{"compound": "WS2", "space_group": "P-6m2", "system": "fluorine replacing sulfur, 2h position, fractional coordinates 1/3, 2/3, 0.08, in the growth environment where the defect forms most easily", "method": "r2SCAN+rVV10 with HSE06 band edges", "defect formation energy at mid-gap [eV]": 1.83}
{"compound": "MgSeO3", "space_group": "Pnma", "system": "O vacancy, site 8d at 0.18 0.08 0.36, in the growth that favours it most", "method": "r2SCAN with HSE06 band edges", "remark": "further charges may be stable", "defect formation energy at mid-gap [eV]": 1.81}